DFT results

r²SCAN run on Li5PS4Cl2 (Amm2), +0.5% biaxial strain in the (001) plane finished: strain along the (001) plane normal = -0.371 %
r2SCAN+rVV10 run on MgCdPb2O4 (I4mm), +1.6% biaxial strain in the (001) plane finished: strain along the (001) plane normal = -1.792 %
PBE run on IrAl₂ (P4/mmm, No. 123), +1% biaxial strain parallel to (001) finished: strain along the (001) plane normal = -0.394 %
PBEsol run on MnFeNi₆ (P4/mmm, No. 123), -0.5% biaxial strain parallel to (001) finished: strain along the (001) plane normal = 0.551 %
rev-vdW-DF2 run on CuSn₅O₆ (P4mm, No. 99), +2.4% biaxial strain parallel to (001) finished: strain along the (001) plane normal = -2.308 %
PBE run on Co4Hf4Ge7 (I4/mmm), +0.5% biaxial strain in the (001) plane finished: strain along the (001) plane normal = -0.257 %
PBEsol run on IrO2 (P42/mnm), -1.5% biaxial strain in the (001) plane finished: strain along the (001) plane normal = 0.988 %
PBEsol run on Zr₂N (P4₂/mnm, No. 136), -1.5% biaxial strain parallel to (001) finished: strain along the (001) plane normal = 0.896 %
LDA run on CCOC (Ca₂CuO₂Cl₂) (I4/mmm, No. 139), +1% biaxial strain parallel to (001) (remark: doubtful) finished: strain along the (001) plane normal = -0.945 %
PBEsol run on Ag₅InSnSb (Pmm2, No. 25), -3% biaxial strain parallel to (001) finished: strain along the (001) plane normal = 6.469 %
PBE run on tetragonal monostrontium ruthenate (I4/mcm, No. 140), +2.4% biaxial strain parallel to (001) finished: strain along the (001) plane normal = -1.811 %
PBEsol run on MnFeNi (I4mm, No. 107), +0.75% biaxial strain parallel to (001) finished: strain along the (001) plane normal = -3.048 %